DFT results

LAK on r²SCAN geometries run on amorphous InGaZnO4 of low density (5.53 g/cm³), O atom (bonded to 2 Ga and 1 Zn; 2.87 Å from the defect) at interstitial H (charge +1; as a hydroxyl; nearest metals Ga at 2.3 Å, Zn at 2.3 Å, Zn at 2.7 Å, Ga at 2.8 Å and In at 3.0 Å) (remark: such values missed their lab check; a learned potential made the glass) finished: quadrupole coupling C_Q of ¹⁷O = 4.98 MHz
LAK on r²SCAN geometries run on amorphous ternary oxide containing gallium and zinc in a mole ratio of 1 to 2, O atom (bonded to 2 Ga and 1 Zn; 2.78 Å from the defect) at interstitial H (charge -1; as H on metal; nearest metals Ga at 1.6 Å, Zn at 1.7 Å, Zn at 2.8 Å, Ga at 3.1 Å and Zn at 3.4 Å) (remark: such values missed their lab check; a learned potential made the glass; usually not the lowest form at this charge; includes a lasting rearrangement of the glass) finished: quadrupole coupling C_Q of ¹⁷O = 4.65 MHz
DFT-r2SCAN run on a-InGaZnO (In:Ga:Zn = 3:2:1), O atom (bonded to 1 Ga and 2 Zn; 3.54 Å from the defect) at interstitial H (charge +1; as a hydroxyl; nearest metals Zn at 2.3 Å, In at 2.4 Å, In at 2.6 Å, In at 2.7 Å and In at 3.5 Å) (remark: such values missed their lab check; a learned potential made the glass) finished: quadrupole coupling C_Q of ¹⁷O = -4.56 MHz, field-gradient asymmetry η = 0.81
LAK on r²SCAN geometries run on glassy Ga2O3, O atom (bonded to 3 Ga; 3.78 Å from the defect) at an O vacancy (charge 0; the missing O was bonded to 3 Ga; nearest metals Ga at 1.4 Å, Ga at 1.5 Å, Ga at 2.3 Å, Ga at 3.3 Å and Ga at 3.3 Å) (remark: such values missed their lab check; a learned potential made the glass) finished: quadrupole coupling C_Q of ¹⁷O = 4.36 MHz
LAK on r²SCAN geometries run on a-InGaZnO (In:Ga:Zn = 4:2:3), O atom (bonded to 2 In and 1 Ga; 3.10 Å from the defect) at an O vacancy (charge +2; the missing O was bonded to 1 In, 1 Ga and 1 Zn; nearest metals In at 2.3 Å, Zn at 2.7 Å, Zn at 2.7 Å, Ga at 3.2 Å and Ga at 3.4 Å) (remark: such values missed their lab check; a learned potential made the glass; includes a lasting rearrangement of the glass) finished: quadrupole coupling C_Q of ¹⁷O = 4.63 MHz
LAK on r²SCAN geometries run on a-InGaZnO (In:Ga:Zn = 2:3:1), O atom (bonded to 2 In, 1 Ga and 1 Zn; 3.26 Å from the defect) at an O vacancy holding one H (charge +1; as H on metal; the missing O was bonded to 3 In and 1 Ga; nearest metals In at 2.3 Å, In at 2.4 Å, Ga at 2.4 Å, In at 2.5 Å and Ga at 2.8 Å) (remark: such values missed their lab check; a learned potential made the glass) finished: quadrupole coupling C_Q of ¹⁷O = -4.42 MHz
HSE06 on r²SCAN geometries run on amorphous ternary oxide containing gallium and zinc in a mole ratio of 1 to 1, O atom (bonded to 2 Ga and 1 Zn at 1.80 to 2.05 Å), defect-free, melt-quenched sample 6 (remark: such values missed their lab check; a learned potential made the glass) finished: quadrupole coupling C_Q of ¹⁷O = 5.13 MHz
LAK on r²SCAN geometries run on amorphous ternary oxide containing gallium and zinc in a mole ratio of 2 to 1, O atom (neighbours Ga at 1.83 Å (which has 4 O), Ga at 1.88 Å (4 O), Ga at 1.94 Å (3 O); 3.88 Å from the defect) at an O vacancy holding one H (charge -1; as H on metal; the missing O was bonded to 2 Ga and 2 Zn; nearest metals Ga at 1.6 Å, Ga at 2.1 Å, Zn at 2.4 Å, Zn at 3.3 Å and Zn at 3.4 Å) (remark: such values missed their lab check; a learned potential made the glass; metals trap two of the electrons; includes a lasting rearrangement of the glass) finished: quadrupole coupling C_Q of ¹⁷O = 5.44 MHz, field-gradient asymmetry η = 0.15